Simulation summary

Formula  Symmetry  System  Method  Remark  Result  observed
wurtzite InN  P63mc  (11-20) surface, 5.3 Å film  PBE  -  ionization potential 5.24 eV  -
(11-20) hexagonal gallium(III) phosphide surface  -  3.9 Å film  HSE06@PBE  -  ionization potential 6.28 eV  GaP (F-43m): ionisation energy = 6.01 eV
KNbS3  R3m  -  PBEsol  doubtful: the gap is so narrow that the bands may be inverted  hole mass (harmonic mean over directions) 0.636 m_e  -
LiFeP  P4/nmm  Cu substituting for Li, 25% Cu  r2SCAN  -  density of states within about 0.4 eV of the Fermi level 0.531 states/eV per atom  -
HfSnS3Se  P3m1  -  vdW-DF-cx  -  calculated widest gap near the Fermi level 0.521 eV; calculated gap between filled and empty levels 0.521 eV  -
GaAl2Sb3  P3m1  tin replacing antimony (next to 1 Al and 3 Ga), 1 in 12  r2SCAN  -  lattice constant a 4.354 Å; lattice constant c 10.72 Å; mean distance from the doped site to its 4 nearest neighbours 2.646 Å; change in volume per atom 0.086 %  -
(0001) layered hexagonal aluminum nitride surface  P63/mmc  6.3 Å film  HSE06@PBE  -  calculated band gap 4.41 eV  bulk AlN (phase not stated): band gap = 6.2 eV (extrapolated to 0 K, Varshni fit)
zinc(II) selenide  -  (110)-oriented film, about 12 Å thick  WC  -  calculated smallest direct gap 1.577 eV  -
GaAlO3  -  (0001)-oriented film, about 9 Å thick, with Bi for the outermost Ga  BLYP  -  ionization potential 4.29 eV  -
ScNi2Si2  I4/mmm  neutral Ni vacancy, 25-atom cell  r2SCAN  doubtful: the average over energy may be far from the value at the Fermi level itself, and can even change the other way  density of states within about 0.4 eV of the Fermi level 0.580 states/eV per atom  -
ordered Ba0.5Sr1.5S3  Imm2  -  r2SCAN  -  energy of mixing from Ba2S3 and Sr2S3 in the I41md structure 15.14 meV/atom  -
HfMoO5  Cm  -  PBEsol  -  volume 14.0 Å³ per atom  -
NaCl-type protactinium nitride  -  yttrium replacing protactinium, 1 in 27  r2SCAN  -  density of states within about 0.4 eV of the Fermi level 0.614 states/eV per atom  -
TaWMo  -  (010)-oriented film, about 14 Å thick (on the ordered crystal's own axes), with Ti for the outermost Mo  PBE  -  density of states within about 0.2 eV of the Fermi level 1.119 states/eV per atom  -
TiVSi4  P21/m  -  LDA  -  density of states within about 0.4 eV of the Fermi level 0.481 states/eV per atom  -
CoAuIn2  Cmmm  -  PBEsol  doubtful  largest spin moment on one atom 0.824 μB  -
HfPtSe3Te  Pm  atomically thin sheet, 1 layer  LDA  -  density of states within about 0.2 eV of the Fermi level 0.258 states/eV per atom  -
GeSi2N4  Pm  -  PBE  -  volume 11.3 Å³ per atom  -
Ba3N  P-31m  neutral vacancy on the barium sublattice, 24-atom cell, Ba-rich  MACE-MPA-0 (machine-learned potential)  -  defect formation energy 0.71 eV  -
lead dibromide  Pnma  atomically thin sheet, 1 layer  rev-vdW-DF2  -  electron affinity 4.41 eV  -
ordered In0.5Ga0.5As0.75Sb0.25  R3m  tin replacing indium (next to 4 As), 1 in 8  PET-OMat-S (machine-learned potential)  -  substitution energy 0.46 eV  -
(10-11) GST124 surface  R-3m  11.0 Å film  PBEsol  -  mean distance to the nearest neighbour 2.830 Å; distance between the film's outermost nuclei 10.75 Å; shortest distance between two atoms 2.709 Å  -
Bi3SbTe6  Pm  atomically thin sheet, 2 layers  LDA  doubtful  ionization potential 4.41 eV  -
(110) FeCo2Pt3 surface  P4/mmm  3.8 Å film  PBEsol  -  calculated band gap 0.00 eV  -
ZrTiGe2Si2  F222  -  PBE  -  lowest optical phonon at the zone centre (negative if imaginary) 107.6 cm⁻¹  -
ordered NbAs0.5P0.5  Imm2  -  PW91  doubtful: it includes the strain energy of another functional's geometry  energy of formation -0.82 eV per atom  -
ordered W0.75Mo0.25O3  P4  tantalum replacing tungsten (site 2 of 3), 1 in 6  PET-OMAD-S (machine-learned potential)  -  substitution energy -0.84 eV  -
MnZnO2  P-6m2  (11-20) surface, 7.1 Å film  WC  not the ground state  work function 3.19 eV  -
Hf2Zr2CN3  P-3m1  -  SCAN  -  density of states within about 0.4 eV of the Fermi level 0.247 states/eV per atom  -
TiMoC  P3m1  -  SevenNet-0 (machine-learned potential)  without LO-TO splitting  top optical phonon 580 cm⁻¹  -
Cd4Zn2SSe5  P1  -  Stillinger-Weber (force field)  -  volume 25.5 Å³ per atom  -
B2NP  P3m1  neutral vacancy on the boron sublattice (4-fold site), 36-atom cell  rSCAN  -  calculated gap between filled and empty levels 0.000 eV  -